SiO2 on 4H-SiC(11-20), C vacancy (charge +2; 2.2 Å into the 4H-SiC from the interface; nearest its centre are O at 0.3 Å, Si at 1.9 Å and Si at 1.9 Å) in a stack | PBEsol on HSE06 geometries (remark: atoms' shifts narrowly missed their lab check; one small model of the interface; atoms move off their sites) | defect-induced initial-state C 1s binding-energy shift for one atom 3.0 Å from the defect center (highest value among 3 site types at that distance): 1.45 eV | defect-induced ΔEB(C 1s) (initial state, averaged over 3 atoms 3.1 Å from the defect center, lower of 2 distinct values there): 0.74 eV | defect-induced initial-state C 1s binding-energy shift for one atom 3.1 Å from the defect center (higher-valued of 2 site types at that distance): 0.95 eV | defect-induced Si 2p XPS binding energy shift in the initial-state approximation for the one atom of the lower-valued of 2 types located 3.1 Å from the center of the defect: 0.87 eV | defect-induced initial-state Si 2p binding-energy shift for one atom 3.1 Å from the defect center (higher-valued of 2 site types at that distance): 1.02 eV